First-principles data

dissociation of adsorbed SiH(CH3)3 into adsorbed Si(CH3)3 and H on O-precovered Mo(110) (10.7 O atoms per nm²), supercell area of 1.12 nm² / rev-vdW-DF2 (remark: this method missed its lab check on clean surfaces' barriers; the layer has a lower arrangement that the search missed; the barrier may be too high, as the path starts above the reactants' lowest state; the saddle has no imaginary mode on a rigid slab; any barrier to entering the layer is left out) / transition-state energy relative to the gas-phase reactant -0.27 eV
the reaction Rh(acac)(CO)2* → Rh(CO)2* + acac* on Rh(111) precovered with 11.4 Al per nm², 1.57 nm² cell, acac: acetylacetonate / rev-vdW-DF2 (remark: this method missed its lab check on clean surfaces' barriers; the layer has a lower arrangement that the search missed; the barrier may be far too high, as the path may not begin at the reactant's lowest pose; the surface itself rearranges; the layer rearranges into a higher form than its reference, and a lower one may exist; the search may have missed a lower arrangement of the layer) / transition-state energy relative to the gas-phase reactant -3.69 eV
cleavage of EtCp from Al(CH3CH(CH2)CH3)2(EtCp)*, giving adsorbed Al(CH3CH(CH2)CH3)2* and EtCp*, on Al/Ru-terminated RuAl(110) / optB88-vdW//rev-vdW-DF2 (remark: the same calculation in rev-vdW-DF2 missed its lab check) / transition-state energy relative to the gas-phase reactant -3.16 eV
HCOOH* → CHOH* + O*, Ru(10-15), 2.4 Me-amd nm⁻² precoverage, 1.69 nm² cell, Me-amd: N,N'-dimethylacetamidinate / rev-vdW-DF2 (remark: this method missed its lab check on clean surfaces' barriers; any barrier to entering the layer is left out) / transition-state energy relative to the gas-phase reactant -0.19 eV
the reaction N2H4* → 2 NH2* on Ir(211) precovered with 1.6 (EtCp) per nm², 1.82 nm² cell / optB88-vdW//rev-vdW-DF2 (remark: the same calculation in rev-vdW-DF2 missed its lab check on clean surfaces' barriers; any barrier to entering the layer is left out) / transition-state energy relative to the gas-phase reactant -1.45 eV
reaction Sc(N(CH3)2)3* → Sc(CH3NCH2)(N(CH3)2)2* + H* on Al/Sc-terminated Al3Sc(111) precovered with 15.3 Al per nm², supercell area of 2.03 nm² / RPBE//rev-vdW-DF2 (remark: the barrier may be far too high, as the path may not begin at the reactant's lowest pose; the surface itself rearranges; only an estimate, as no saddle converged) / transition-state energy relative to the gas-phase reactant -1.02 eV / transition-state energy relative to that on the clean surface, both referenced to the gas phase -1.19 eV
WF6* dissociation into WF5* and F* on the Si-terminated (112) surface of tetragonal WSi2 with 18.5 preadsorbed W atoms per nm², supercell area of 1.24 nm² / RPBE//rev-vdW-DF2 (remark: the layer is metastable; only an estimate, as no saddle converged) / transition-state energy relative to the gas-phase reactant -3.11 eV
reaction Cu(acac)2* → Cu(CH3C(O)CHC(CH2)O)(acac)* + H* on Al-terminated θ-CuAl2(001) precovered with 2.7 CH3CH(CH2)CH3 per nm², 1.83 nm² cell, acac: acetylacetonate / optB88-vdW//rev-vdW-DF2 (remark: the same calculation in rev-vdW-DF2 missed its lab check on clean surfaces' barriers; the surface itself rearranges; the layer rearranges into a higher form than its reference, and a lower one may exist; the search may have missed a lower arrangement of the layer) / transition-state energy relative to the gas-phase reactant -3.94 eV